Computed values

compound, space group, system, method, remark, result
hexagonal SrHOBr, P6_3mc, -, r²SCAN, -, mean electron mass 0.36 electron masses
rhombohedral Zn3CdTe4, R3m, -, Stillinger-Weber (force field), -, volume 30 Å³ per atom
tetragonal AgLiPd6Pt4, I4/mmm, -, PBEsol, -, elastic constant C33 227.0 GPa; elastic constant C44 82.81 GPa; Poisson's ratio (Hill average) 0.351; longitudinal speed of sound in a polycrystal 4.325 km/s; transverse speed of sound in a polycrystal 2.075 km/s; elastic Debye temperature 283.6 K
monoclinic Sc2Ba2O5, C2/m, -, DD-r²SCANH, -, calculated smallest direct gap 6.330 eV
cubic Cd8Pt3Cu, Pm-3m, -, PBEsol, -, volume 21 Å³ per atom
hexagonal GaInCu2Ti2, P-6m2, -, r²SCAN, -, "resistivity times mean free path, ρλ (along c) 5.232 10⁻¹⁶ Ω m²"
Ag2SiSe3, P21/c, -, PBEsol, -, mean electron mass 0.13 electron masses
trigonal Ru3LaSr2O9, P-3m1, -, HSE06, -, volume 12 Å³ per atom
tetragonal SnGeO2, P4/nmm, -1% uniaxial deformation along [100], r²SCAN+rVV10, -, lowest optical phonon at the zone centre (negative if imaginary) -58.04 cm⁻¹
orthorhombic NiNbTa, Ima2, -, LDA, -, density of states within about 0.4 eV of the Fermi level 1.013 states/eV per atom
PtPd2Li, P4/mmm, -, HSE06, -, elastic Debye temperature 277.7 K
monoclinic LaO2, C2/m, -, PBEsol, without LO-TO splitting, top optical phonon 864 cm⁻¹
tetragonal RbHI2, I4/mcm, -, HSE06, doubtful, hole mass (harmonic mean over directions) 0.937 m_e
monoclinic CdTe5, P2/m, -, AM05, -, volume 31 Å³ per atom
tetragonal ZnCdYLa, P4mm, -, PBEsol, -, energy of formation -0.3 eV per atom
cubic VRbCl6, F-43m, -, PBEsol, -, bulk modulus 8 GPa